r2SCAN-L predicts that dizirconium carbide (Zr2C) (P-3m1) has a density of states within about 0.2 eV of the Fermi level of 0.672 states/eV per atom. OFR2 predicts that ZnCuIr2 (P4mm) has a density of states within about 0.2 eV of the Fermi level of 0.722 states/eV per atom and a mean Fermi velocity of 3.610 10⁵ m/s. HSE12s predicts that V2WC3 (Amm2) has a density of states within about 0.2 eV of the Fermi level of 0.214 states/eV per atom, a spin polarisation near the Fermi level of -15.11 % and a largest spin moment on one atom of 0.926 μB. HISS+SOC predicts that SnAu2Ag2Sb (P4mm) has a density of states within about 0.2 eV of the Fermi level of 0.244 states/eV per atom. r²SCAN predicts that Sn8CuCo (C222) (in the CuPtSn8 lattice) has a density of states within about 0.2 eV of the Fermi level of 0.423 states/eV per atom. HSE06 gives AlB2-type titanium diboride ((10-10) plane strained biaxially by -1.2%) a density of states within about 0.2 eV of the Fermi level of 0.095 states/eV per atom, an energy relative to the unstrained cell of 5.259 meV/atom and a mean in-plane stress, positive in tension of -8.678 GPa. HSE06 gives PtAg2BaSi (I4mm) a density of states within about 0.2 eV of the Fermi level of 0.401 states/eV per atom. r2SCAN+rVV10 predicts that ordered YIn0.5Ga0.5 (Amm2) has a density of states within about 0.2 eV of the Fermi level of 0.764 states/eV per atom. r2SCAN+SOC gives Nb2Ta2CN (P3m1) ((0001) plane strained biaxially by +2%) a density of states within about 0.2 eV of the Fermi level of 0.379 states/eV per atom, an energy relative to the unstrained cell of 15.24 meV/atom and a mean in-plane stress, positive in tension of 8.803 GPa. HSE06 predicts that Ti2Nb2TaN5 (P3m1) (in the TaNb2V2N5 lattice) has a density of states within about 0.2 eV of the Fermi level of 0.326 states/eV per atom. TASK predicts that Cr5Ti (C2/m) ((010) in-plane biaxial strain of -2.4%, no out-of-plane cell relaxation) has a density of states within about 0.2 eV of the Fermi level of 0.563 states/eV per atom. HSE06 gives antiperovskite InLa3O (at 1 GPa) a density of states within about 0.2 eV of the Fermi level of 0.474 states/eV per atom.